First-principles data

| Compound | Space group | System | Theory | Remark | Result |
|---|---|---|---|---|---|
| hexagonal LaCuP | P63/mmc | - | DFT (LDA) | doubtful: the average over energy may be far from the value at the Fermi level itself, and can even change the other way | density of states within about 0.2 eV of the Fermi level 0.786 states/eV per atom |
| MoAl7 | P2/m | - | PET-OMAD-S (machine-learned potential) | - | shear modulus (Hill average) 48.06 GPa; Young's modulus (Hill average) 125.0 GPa; Poisson's ratio (Hill average) 0.300; longitudinal speed of sound in a polycrystal 6.669 km/s; transverse speed of sound in a polycrystal 3.562 km/s; elastic Debye temperature 474.0 K |
| cubic trichromium silicide (Cr3Si) | Fm-3m | uniaxial [001] strain of +0.8% | DFT-PBEsol | without LO-TO splitting | highest zone-center phonon 389 cm-1 |
| tetragonal CaMg2Al2 | I4/mmm | - | DFT-HSE06 | doubtful: the cell is unstable against strain in DFT | elastic constant C11 28.71 GPa; elastic constant C12 69.44 GPa; elastic constant C13 22.12 GPa; elastic constant C33 113.4 GPa; elastic constant C44 39.39 GPa |
| Ca2InSbO6 | C2/m | - | MACE-MPA-0 (machine-learned potential) | - | shear modulus (Hill average) 63.08 GPa; Young's modulus (Hill average) 163.9 GPa; Poisson's ratio (Hill average) 0.299; longitudinal speed of sound in a polycrystal 6.494 km/s; transverse speed of sound in a polycrystal 3.476 km/s; elastic Debye temperature 489.9 K |
| monoclinic Mg3HfZrTiN6 | C2 | - | DFT-r2SCAN | - | hole mass (harmonic mean over directions) 0.468 m_e; highest zone-centre vibration of the computed cell 679.6 cm⁻¹; energy of mixing from Mg3HfTi2N6 and Mg3HfZr2N6 in the C2/m structure 11.06 meV/atom |
| rhombohedral Cd2Zn3S2Te3 | R3m | - | DFT-PBEsol | without LO-TO splitting | highest zone-center phonon 311 cm-1 |
| cubic MgNbRuIr | F-43m | - | TPSS | - | volume 15.4 Å³/atom |
| ScAlIr2 | P4/mmm | - | DFT-PBEsol | - | volume 14.7 Å³/atom |
| tetragonal Sc3Co2Ga | P4/mmm | uniaxial [001] strain of -2.4% | DFT-HSE06 | doubtful | energy relative to the unstrained cell 4.482 meV/atom |
| tetragonal MoPt2Cu | P4/mmm | - | EAM (force field) | - | volume 14.3 Å³/atom |
| monoclinic Ga2Se5 | C2/m | - | r2SCAN+D4 | - | formation energy -0.46 eV/atom |